Calculated properties

formula & space group & method & result \\
\hline
orthorhombic V$_4$Ge$_2$N & Pbam, #55 & r2SCAN & magnitude of the N quadrupole coupling constant 0.332 MHz; highest-frequency N NQR line 0.262 MHz \\
Ag2Hf3OF12 & R-3m & r2SCAN & electron effective mass m* 0.77 m_0 \\